{"formula": "Ge11Si", "sg": "#8", "case": "under biaxial strain of +0.5% in the (010) plane", "xc": "PET-OMAD-S (machine-learned potential)", "E_strain [meV/atom]": 0.499, "mean in-plane stress σ∥ (positive = tensile) [GPa]": 0.703}
{"formula": "ordered Cd0.5Hg0.5S", "sg": "#156", "case": "under biaxial strain of -0.75% in the (0001) plane", "xc": "PBEsol", "E_strain [meV/atom]": 0.971, "mean in-plane stress σ∥ (positive = tensile) [GPa]": -0.720}
{"formula": "MgCdW2O6", "sg": "#31", "case": "under biaxial strain of -2.4% in the (010) plane", "xc": "PBEsol", "E_strain [meV/atom]": 11.37, "mean in-plane stress σ∥ (positive = tensile) [GPa]": -7.033}
{"formula": "hcp Cu", "case": "under biaxial strain of -1% in the (0001) plane", "xc": "EAM (force field)", "E_strain [meV/atom]": 1.995, "mean in-plane stress σ∥ (positive = tensile) [GPa]": -2.768}
{"formula": "Mo3SnS5Se3", "sg": "#156", "case": "uniaxial strain ∥ [11-20]: -3%, transverse dimensions constant", "xc": "PBE+D3(BJ)", "E_strain [meV/atom]": 11.31, "stress along the uniaxial loading direction (positive for tension) [GPa]": -6.311}
{"formula": "nisbite (NiSb2)", "case": "under biaxial strain of +0.8% in the (010) plane", "xc": "PET-MAD-S 1.6 (machine-learned potential)", "E_strain [meV/atom]": 1.221, "mean in-plane stress σ∥ (positive = tensile) [GPa]": 1.172}
{"formula": "ordered Rb0.4K0.6Cl", "sg": "#12", "case": "under biaxial strain of -1.2% in the (010) plane", "xc": "PBEsol", "E_strain [meV/atom]": 1.574, "mean in-plane stress σ∥ (positive = tensile) [GPa]": -0.515}
{"formula": "In2Ga3N2As3", "sg": "#44", "case": "-1% axial strain in the [100] direction", "xc": "PBE", "E_strain [meV/atom]": 0.742, "stress along the uniaxial loading direction (positive for tension) [GPa]": -1.148}
{"formula": "Sr2HfTiO6", "sg": "#87", "case": "under biaxial strain of -3% in the (001) plane", "xc": "MACE-MPA-0 (machine-learned potential)", "E_strain [meV/atom]": 22.53, "mean in-plane stress σ∥ (positive = tensile) [GPa]": -9.532}
{"formula": "Ga3Al3NP5", "sg": "#8", "case": "uniaxial strain ∥ [010]: +3%, transverse dimensions constant", "xc": "MACE-MPA-0+D3(BJ) (machine-learned potential)", "E_strain [meV/atom]": 7.254, "stress along the uniaxial loading direction (positive for tension) [GPa]": 4.051}
{"formula": "NaAg4Br5", "sg": "#12", "case": "under biaxial strain of +0.8% in the (001) plane", "xc": "PBE", "E_strain [meV/atom]": 0.358, "mean in-plane stress σ∥ (positive = tensile) [GPa]": 0.312}
{"formula": "K2PtC2", "sg": "P-3m1", "case": "+1% uniaxial strain along [11-20]", "xc": "r2SCAN", "E_strain [meV/atom]": 0.216, "stress along the uniaxial loading direction (positive for tension) [GPa]": 0.289}